DFT results

| Formula | Space group | Method | Result |
|---|---|---|---|
| platinum antimonide Pt₇Sb₃ | I4/mmm, #139 | r²SCAN | formation energy -0.3 eV/atom |
| Mg2HgZnSe4 | I-42m | DD-r2SCANH with spin-orbit coupling | theoretical band gap 2.4 eV |
| Hf₆CO₂(0001) surface | P3̄1m, #162 | r²SCAN | surface energy 1.6 J/m2 |
| zinc beryllium telluride ZnBe₂Te₃ | Cc, #9 | r2SCAN, without spin-orbit coupling, at 300 K | density-of-states mass of the electrons 0.86 mₑ; density-of-states mass of the holes 1.16 mₑ |